Simulation summary

According to r²SCAN, the V_{Mg}× defect (site 2 of 3) in CaMg₅Sc₄ (space group P4/mmm, #123) (supercell size: 40 atoms) has a mean radial shift ⟨Δr⟩ of the defect's first neighbours (negative if inward) of -0.027 Å and a displacement d_max of the most displaced host atom of 0.092 Å.
According to r²SCAN, the Rb_{Cs}× defect in ordered Cs₀.₅Rb₀.₅YSe₂ (space group P6̄m2, #187) (supercell size: 32 atoms) has a mean radial shift ⟨Δr⟩ of the defect's first neighbours (negative if inward) of -0.040 Å and a displacement d_max of the most displaced host atom of 0.041 Å.
According to HSE, the V_{O}× defect (site 7 of 8) in CsH₅P₂O₈ (space group P1̄, #2) (supercell size: 32 atoms) has a mean radial shift ⟨Δr⟩ of the defect's first neighbours (negative if inward) of -0.997 Å and a displacement d_max of the most displaced host atom of 1.028 Å.
According to r²SCAN, a neutral Zn-on-Sc antisite in Sc4CdZnO8 (space group F-43m) (28-atom cell) has a mean radial shift ⟨Δr⟩ of the defect's first neighbours (negative if inward) of -0.008 Å and a displacement d_max of the most displaced host atom of 0.068 Å.
According to r²SCAN, a neutral Ge vacancy in BaZn2GeSi (space group I4mm) (25-atom cell) has a mean radial shift ⟨Δr⟩ of the defect's first neighbours (negative if inward) of 0.122 Å and a displacement d_max of the most displaced host atom of 0.155 Å.
According to HSE, a neutral Zr vacancy in HfZrO4 (space group I41md) (48-atom cell) (remark: doubtful: the result may have an error that comes from the set-up or the analysis) has a mean radial shift ⟨Δr⟩ of the defect's first neighbours (negative if inward) of 0.009 Å.
According to GGA-PBEsol, the V_{Co}× defect (site 3 of 4) in Mn₄Co₈GaSi₃ (space group R3̄m, #166) (supercell size: 48 atoms) has a mean radial shift ⟨Δr⟩ of the defect's first neighbours (negative if inward) of -0.038 Å and a displacement d_max of the most displaced host atom of 0.126 Å.
At the r²SCAN level, the V_{Cd}× defect in ordered Cd₀.₂₅Hg₀.₅Zn₀.₂₅Te (space group P1, #1) (supercell size: 32 atoms) shows a mean radial shift ⟨Δr⟩ of the defect's first neighbours (negative if inward) of -0.281 Å and a displacement d_max of the most displaced host atom of 0.357 Å.
At the r²SCAN level, a neutral Pd vacancy (14-fold site) in V3Pd4 (space group P6/mmm) (28-atom cell) shows a mean radial shift ⟨Δr⟩ of the defect's first neighbours (negative if inward) of -0.029 Å and a displacement d_max of the most displaced host atom of 0.201 Å.
According to HSE, the Mg_{Zn}× defect (site 1 of 2) in MgZn₂Te₃ (space group Cmc2₁, #36) (supercell size: 24 atoms) has a mean radial shift ⟨Δr⟩ of the defect's first neighbours (negative if inward) of 0.089 Å and a displacement d_max of the most displaced host atom of 0.114 Å.
According to r²SCAN, the V_{Nb}× defect (next to 8 Ge and 2 Si) in ordered TiNbGe₃.₅Si₀.₅ (space group C2, #5) (supercell size: 24 atoms) has a mean radial shift ⟨Δr⟩ of the defect's first neighbours (negative if inward) of -0.048 Å and a displacement d_max of the most displaced host atom of 0.182 Å.
At the r²SCAN level, the V_{Ba}× defect in Ba₂CdSe₂F₂ (space group P4̄m2, #115) (supercell size: 28 atoms) shows a mean radial shift ⟨Δr⟩ of the defect's first neighbours (negative if inward) of 0.282 Å and a displacement d_max of the most displaced host atom of 0.288 Å.
According to r²SCAN, the V_{Co}× defect in Co₃AuSb₁₂ (space group R3̄, #148) (supercell size: 32 atoms) has a mean radial shift ⟨Δr⟩ of the defect's first neighbours (negative if inward) of -0.033 Å and a displacement d_max of the most displaced host atom of 0.152 Å.
According to r²SCAN, a neutral Pd vacancy in MoPd4 (space group I4/m) (30-atom cell) has a mean radial shift ⟨Δr⟩ of the defect's first neighbours (negative if inward) of -0.049 Å and a displacement d_max of the most displaced host atom of 0.117 Å.
At the r²SCAN+D3(BJ) level, the V_{At}× defect (2-fold site) in HfAt₄ (space group P1̄, #2) (supercell size: 30 atoms) shows a mean radial shift ⟨Δr⟩ of the defect's first neighbours (negative if inward) of 0.384 Å and a displacement d_max of the most displaced host atom of 0.553 Å.
According to r²SCAN, the Al_{As}× defect (site 1 of 4) in Ga₅AlAs₄Sb₂ (space group Pmm2, #25) (supercell size: 24 atoms) has a mean radial shift ⟨Δr⟩ of the defect's first neighbours (negative if inward) of 0.030 Å and a displacement d_max of the most displaced host atom of 0.060 Å.
At the r²SCAN level, the Cu_{As}× defect in CuIn₃As₂Se₂ (space group P4̄m2, #115) (supercell size: 32 atoms) shows a mean radial shift ⟨Δr⟩ of the defect's first neighbours (negative if inward) of -0.081 Å and a displacement d_max of the most displaced host atom of 0.089 Å.
According to r²SCAN, the V_{Zn}× defect in La₃Zn₂Sn₂ (space group Immm, #71) (supercell size: 35 atoms) has a mean radial shift ⟨Δr⟩ of the defect's first neighbours (negative if inward) of -0.030 Å and a displacement d_max of the most displaced host atom of 0.132 Å.
At the r²SCAN level, the V_{O}× defect (site 2 of 8) in ordered Mg₀.₅Cd₀.₁₂₅Zn₀.₃₇₅O (space group P3m1, #156) (supercell size: 48 atoms) shows a mean radial shift ⟨Δr⟩ of the defect's first neighbours (negative if inward) of -0.085 Å and a displacement d_max of the most displaced host atom of 0.431 Å.
According to GGA-PBEsol, a neutral Ga vacancy (12-fold site) in ErCoGa5 (space group P4/mmm) (28-atom cell) has a mean radial shift ⟨Δr⟩ of the defect's first neighbours (negative if inward) of -0.021 Å and a displacement d_max of the most displaced host atom of 0.037 Å.
According to r²SCAN, a neutral Ag vacancy in AgSnF6 (space group P-1) (32-atom cell) has a mean radial shift ⟨Δr⟩ of the defect's first neighbours (negative if inward) of 0.145 Å and a displacement d_max of the most displaced host atom of 0.232 Å.
According to r²SCAN, the Zn_{La}× defect in LaNi₃Zn₂ (space group P6/mmm, #191) (supercell size: 36 atoms) has a mean radial shift ⟨Δr⟩ of the defect's first neighbours (negative if inward) of -0.024 Å and a displacement d_max of the most displaced host atom of 1.664 Å.
At the r²SCAN level, the V_{S}× defect (next to 1 Cu, 2 Mg and 1 Sn) in MgCuSnS₄ (space group Imma, #74) (supercell size: 28 atoms) shows a mean radial shift ⟨Δr⟩ of the defect's first neighbours (negative if inward) of 0.391 Å and a displacement d_max of the most displaced host atom of 0.735 Å.
At the r²SCAN level, the V_{N}× defect (next to 6 Zr) in CaZr₃N₄ (space group P6₃/mmc, #194) (supercell size: 48 atoms) shows a mean radial shift ⟨Δr⟩ of the defect's first neighbours (negative if inward) of 0.086 Å and a displacement d_max of the most displaced host atom of 0.105 Å.